Simulation summary

MoSeTe (P63mc) | rVV10 | CBM effective mass: 0.58 m_0
Cd2MgS3 (Cm, monoclinic) | LAK | CBM effective mass: 0.23 m_0
Cd4MgZnSe2Te4 (P3m1) | PBEsol | CBM effective mass: 0.07 m_0
Y3LaO4I4 (I4mm, tetragonal) | vdW-DF-cx | CBM effective mass: 1.42 m_0
calcite CaCO3 (R-3c) | PBEsol | CBM effective mass: 1.79 m_0
rhombohedral Bi2Se3 (R-3m, rhombohedral), sheet, 1L nanosheet | PBE+D3(BJ) | CBM effective mass: 0.11 m_0
Sn5MgO6 (Pm, monoclinic), sheet, 1L nanosheet | revTPSS | CBM effective mass: 0.90 m_0
Hg3ZnMg4Se2Te6 (Cm, monoclinic) | PBEsol+D3(BJ) | CBM effective mass: 0.08 m_0
BiSbSeTe2 (R3m, rhombohedral), sheet, 2 layers thick | LDA (VWN) | CBM effective mass: 0.09 m_0
GaNaSiGeO6 (C2, monoclinic) | revPBE+D3(BJ) | CBM effective mass: 0.39 m_0
PbSnMgBr6 (P312, trigonal) | LDA+SOC | CBM effective mass: 0.33 m_0
Na2CuAgCo4O8 (P-1) | r2SCAN (remark: doubtful) | CBM effective mass: 0.99 m_0
PtSnSe4 (C2/m, monoclinic) | r2SCAN+rVV10 | CBM effective mass: 0.34 m_0
GaLuO3 (C2/m, monoclinic) | PBE+D3(BJ) | CBM effective mass: 0.35 m_0
BiSbSTe2, sheet | vdW-DF2 | CBM effective mass: 0.11 m_0
Mg2HfSnO6 (R3) | WC | CBM effective mass: 0.40 m_0
Al4PAs2Sb (R3m, rhombohedral) | PBEsol | CBM effective mass: 0.33 m_0
WSSe (R3m, rhombohedral), sheet, 1L nanosheet | LDA (remark: doubtful) | CBM effective mass: 0.62 m_0
delta-GaSe (P6_3mc, hexagonal), sheet, 1L nanosheet | PBE+D3(BJ) | CBM effective mass: 0.16 m_0
Al2InTlBr8 (P-1, triclinic) | rev-vdW-DF2 (remark: doubtful) | CBM effective mass: 0.77 m_0
Ca3SSe2 (P-6m2, hexagonal) | PBE | CBM effective mass: 0.57 m_0
SnGe3Se4 (P2_1/m, monoclinic), sheet, 2 layers thick | LDA | CBM effective mass: 0.20 m_0
Mo4Se3STe4, sheet | GLLB-SC | CBM effective mass: 0.62 m_0
beta-ZrNBr, sheet, 2 layers thick | LDA | CBM effective mass: 0.59 m_0
In4Se3S (Cm, monoclinic) | r2SCAN+D3(BJ) | CBM effective mass: 0.13 m_0
MoWTe4 (C2/m, monoclinic), sheet, 1L nanosheet | PBE+D3(BJ) (remark: doubtful) | CBM effective mass: 0.50 m_0
2H-PbI2 | PBE+D3(BJ) | CBM effective mass: 0.32 m_0
AgBiOCl2 (Cmcm), sheet, 2 layers | rev-vdW-DF2 (remark: doubtful: the cells may differ in a second way, such as a distortion that only some of them made, so their differences needn't come from the stated change) | CBM effective mass: 0.58 m_0
HfCd2GeO6 (R3, rhombohedral) | PBE | CBM effective mass: 0.27 m_0
GaAlIn2S2Se2 (Pm, monoclinic) | PBE+D3(BJ) | CBM effective mass: 0.16 m_0
AlScO3 (R32, rhombohedral) | PBE (remark: doubtful) | CBM effective mass: 1.88 m_0
In2GaAs3 (Cc) | LAK | CBM effective mass: 0.05 m_0